Computed values

With transition-state theory on rev-vdW-DF2//r²SCAN+rVV10, we obtain for the reaction O-H* + MoOF4 → O-MoOF3* + HF at a full inhibitor layer of (dimethylamino)trimethylsilane (bound by SiMe3(NMe2) + H* → SiC3H9* + C2H7N; 2.8 per nm²), less one molecule per cell, on non-crystalline SiO$_2$ with 4.1 surface OH groups per square nanometer (1.45 nm² slab cell, gas phase at 10 Pa) (remark: not checked against measurements; one patch of a glass that a learned potential made; the slab has a lower form; with estimated vibrations) an Arrhenius activation energy for reaction from the adsorbed state (400 °C) of 0.96 eV, a log10 k$_{fwd}$ (k$_{fwd}$ in s⁻¹, adsorbed reactant) at 400 °C of 6.1, a log10(k$_{rev}$/s⁻¹) at 400 °C of 8.6, an Arrhenius activation energy of the gaseous product's desorption step, 400 °C of 0.54 eV, a common logarithm of k$_{des}$ in s⁻¹ for the volatile product at 400 °C of 11.1 and a log10 of the reactive sticking probability at 400 °C of -6.5.